DFT-HSE06 predicts that Co2C [Pnnm] (remark: doubtful: it includes the strain energy of another functional's geometry) has a formation energy per atom of 0.60 eV per atom. In the lab, it shows a formation enthalpy of 16.7 kJ/mol, or 0.0577 eV/atom (298 K).
MACE-MPA-0 (machine-learned potential) gives Ti4Mo [R-3m] a formation energy per atom of -0.03 eV per atom.
vdW-DF-cx gives InNbCu4 [F-43m, #216] (remark: doubtful: a missing or small moment may come from starting with too little spin, or none) a formation energy per atom of 0.11 eV per atom.
DFT-PBEsol predicts that La2GaFeO6 [R-3, #148] (remark: not the ground state) has a formation energy per atom of -2.58 eV per atom.
DFT-HSE06 gives In5GaP4Bi2 [P3m1, #156] (remark: doubtful: it includes the strain energy of another functional's geometry) a formation energy per atom of -0.15 eV per atom.
PET-OMat-S (machine-learned potential) gives LiInSeTe [R3m, #160] a formation energy per atom of -0.73 eV per atom.
MS1 gives Hf2TlN [P63/mmc, #194] a formation energy per atom of -0.97 eV per atom.
MS-PBEl predicts that SbAlPAs [R3m, #160] has a formation energy per atom of -0.04 eV per atom.
r²SCAN+D4 gives CsRbAgCl7 [I-4m2, #119] a formation energy per atom of -1.18 eV per atom.
r²SCAN+rVV10 predicts that Na4HgSb2 [R-3m, #166] (remark: doubtful: it includes the strain energy of another functional's geometry) has a formation energy per atom of -0.45 eV per atom.
MS-B86bl gives AuInTe4 [C2/m, #12] a formation energy per atom of -0.13 eV per atom.
DFT-HSE06 predicts that Ti6PtGa [Pm-3, #200] (remark: doubtful: it includes the strain energy of another functional's geometry) has a formation energy per atom of -0.52 eV per atom.